Crystal & Space group & System & Method & Remark & ΔE$_{sub}$ [eV] \\
\hline
orthorhombic La$_{2}$Pd$_{3}$TiSn$_{4}$ & C222, No. 21 & Bi$_{Sn}$ defect (site 2 of 3), site fraction 1/12 & HSE06 & doubtful: it includes the strain energy of another functional's geometry & 0.56 \\
trigonal Hf$_{2}$ZrSnSe$_{8}$ & P3m1, No. 156 & In$_{Sn}$ defect, site fraction 1/4 & r2SCAN+rVV10 & doubtful: it includes the strain energy of another functional's geometry & 0.30 \\
A15 Nb$_{3}$Ir & - & Pb$_{Ir}$ defect, site fraction 1/8 & optB88-vdW & doubtful: it includes the strain energy of another functional's geometry & 3.06 \\
D019 MoCo$_{3}$ & - & Ge$_{Co}$ defect, site fraction 1/18 & PBEsol & - & 0.07 \\
tetragonal InGaPSb & P$\bar{4}$m2, No. 115 & Ge$_{Sb}$ defect (next to 4 Ga), site fraction 1/8 & LDA & doubtful: it includes the strain energy of another functional's geometry & 0.38 \\
monoclinic BaLaNiBiO$_{6}$ & Cm, No. 8 & Ge$_{Bi}$ defect, site fraction 1/4 & r²SCAN & doubtful: the cells may be in different spin or electronic states, so their differences needn't come from the stated change & -3.51 \\
monoclinic Zn$_{2}$Si$_{2}$PAs$_{3}$ & C2, No. 5 & Ge$_{P}$ defect, site fraction 1/4 & HSE06 & - & 1.86 \\
L12 FePd$_{3}$ & Pm$\bar{3}$m, No. 221 & Ag$_{Fe}$ defect, site fraction 1/8 & PBEsol & - & 0.03 \\
trigonal FrKAg$_{2}$Te$_{2}$ & P$\bar{3}$m1, No. 164 & Bi$_{Te}$ defect, site fraction 1/8 & HSE06 & doubtful: it includes the strain energy of another functional's geometry & 2.19 \\
hexagonal Mg$_{3}$Pt$_{3}$Zn$_{2}$ & P6$_{3}$/mcm, No. 193 & Hg$_{Zn}$ defect, site fraction 1/8 & LDA & doubtful: it includes the strain energy of another functional's geometry & 0.82 \\
monoclinic PtPd$_{3}$Te$_{8}$ & C2/m, No. 12 & Br$_{Te}$ defect (site 2 of 3), site fraction 1/24 & HSE06 & - & 0.25 \\
Heusler MnCo$_{2}$Si & - & Nb$_{Si}$ defect, site fraction 1/8 & LDA & doubtful: it includes the strain energy of another functional's geometry & 2.47 \\
monoclinic Ca$_{4}$Au$_{5}$Si$_{3}$ & Cm, No. 8 & Sn$_{Si}$ defect (site 3 of 3), site fraction 1/9 & HSE06 & - & -0.15 \\
tetragonal LaY$_{4}$Cu$_{5}$ & P4/mmm, No. 123 & Lu$_{Y}$ defect (site 2 of 2), site fraction 1/16 & r²SCAN & - & -0.06 \\
orthorhombic Na$_{2}$PtTe$_{2}$ & Cmc2$_{1}$, No. 36 & As$_{Te}$ defect (5-fold site), site fraction 1/12 & PBEsol & - & 1.07 \\
rhombohedral Hf$_{3}$TiAl$_{8}$ & R3m, No. 160 & Nb$_{Hf}$ defect (next to 12 Al, 1 Hf and 3 Ti), site fraction 1/12 & r2SCAN+SOC & doubtful: it includes the strain energy of another functional's geometry & 0.53 \\
rhombohedral In$_{2}$O$_{3}$ & - & P$_{In}$ defect, site fraction 1/16 & r²SCAN & - & 2.29 \\
cubic BaNbO$_{3}$ & - & Zn$_{Nb}$ defect, site fraction 1/8 & r²SCAN & - & 1.80 \\
tetragonal YB$_{4}$ & P4/mbm, No. 127 & Lu$_{Y}$ defect, site fraction 1/8 & r2SCAN+SOC & - & 0.36 \\
La5Si3O & P63/mcm & F substituting for O, 1 in 4 & r²SCAN & - & 0.17 \\
Y5Ir2Ga & Fmmm & Zn substituting for Ga, 1 in 4 & PBEsol & - & 0.61 \\
δ-AuSn & P6$_{3}$/mmc, No. 194 & Ru$_{Au}$ defect, site fraction 1/16 & HSE06 & doubtful & 0.21 \\
Cu3Au-type VIr$_{3}$ & - & W$_{Ir}$ defect, site fraction 1/24 & PBEsol & - & 0.65 \\
tetragonal RhPt$_{5}$ & P4/mmm, No. 123 & Pd$_{Pt}$ defect (site 3 of 3), site fraction 1/45 & HSE06 & - & 0.06 \\